DFT results

Crystal; Space group; Method; Remark; Result
Cs₂Mo₃O₉(TeO₃); P6₃; r2SCAN; signs depend on the cell's orientation; "d14 coefficient 1.1 pC/N; d15 coefficient 37.1 pC/N; d31 coefficient -4.7 pC/N; d33 coefficient 23.4 pC/N"
α-trisilicon tetranitride; -; r2SCAN; signs depend on the cell's orientation; "d11 coefficient 0.2 pC/N; d15 coefficient -0.3 pC/N; d31 coefficient -0.1 pC/N; d33 coefficient 0.4 pC/N"
ZrTiS₆; Pm; r2SCAN+rVV10 and r2SCAN; signs depend on the cell's orientation; "d31 coefficient -0.4 pC/N; d32 coefficient 0.0 pC/N; d33 coefficient 1.6 pC/N; d35 coefficient -0.1 pC/N"
SrP; P-62m; r2SCAN+rVV10 and r2SCAN; signs depend on the cell's orientation; d11 coefficient -1.9 pC/N
magnesium aluminum oxide; P3m1; r2SCAN; signs depend on the cell's orientation; "d15 coefficient -0.3 pC/N; d22 coefficient -0.4 pC/N; d31 coefficient -0.1 pC/N; d33 coefficient 0.3 pC/N"
YNiSb; F-43m; r2SCAN; signs depend on the cell's orientation; d14 coefficient 7.5 pC/N
SbPS; P1; r2SCAN+rVV10 and r2SCAN; signs depend on the cell's orientation; "d31 coefficient -10.0 pC/N; d32 coefficient -2.7 pC/N; d33 coefficient 14.6 pC/N; d34 coefficient 15.9 pC/N; d35 coefficient -4.2 pC/N; d36 coefficient -7.9 pC/N"
MgAu₂(SO₄)₄; Fdd2; r2SCAN; signs depend on the cell's orientation; "d15 coefficient 1.9 pC/N; d24 coefficient -3.3 pC/N; d31 coefficient -1.0 pC/N; d32 coefficient -1.8 pC/N; d33 coefficient 2.6 pC/N"
aluminogermanate sodalite Na₄Al₃Ge₃O₁₂Cl; -; r2SCAN; signs depend on the cell's orientation; d14 coefficient 6.7 pC/N
Zr₇O₁₁N₂; P1; r2SCAN; signs depend on the cell's orientation; "d31 coefficient -3.0 pC/N; d32 coefficient 2.0 pC/N; d33 coefficient 4.4 pC/N; d34 coefficient -2.4 pC/N; d35 coefficient -14.4 pC/N; d36 coefficient 0.2 pC/N"
zinc(II) oxide; P6₃mc; r2SCAN; signs depend on the cell's orientation; "d15 coefficient -13.9 pC/N; d31 coefficient -4.1 pC/N; d33 coefficient 8.3 pC/N"
RbCd(NO₂)₃; R3; r2SCAN; signs depend on the cell's orientation; "d11 coefficient 6.2 pC/N; d14 coefficient -2.0 pC/N; d15 coefficient -2.4 pC/N; d22 coefficient 0.8 pC/N; d31 coefficient -0.9 pC/N; d33 coefficient 0.8 pC/N"
CaFeO2; P-421m; r2SCAN+U and HSE06; signs depend on the cell's orientation; "d14 coefficient 20.3 pC/N; d36 coefficient 7.5 pC/N"
Be₄Te₃Se; P-4m2; r2SCAN; signs depend on the cell's orientation; "d15 coefficient -5.0 pC/N; d31 coefficient -2.4 pC/N"
Zn3BeSe4; I-42m; r2SCAN; signs depend on the cell's orientation; "d14 coefficient 0.7 pC/N; d36 coefficient 0.9 pC/N"
vanadyl difluoride; P1; r2SCAN+U and HSE06; signs depend on the cell's orientation; "d21 coefficient -1.1 pC/N; d22 coefficient 0.3 pC/N; d23 coefficient -0.1 pC/N; d24 coefficient -1.4 pC/N; d25 coefficient 4.3 pC/N; d26 coefficient 2.2 pC/N"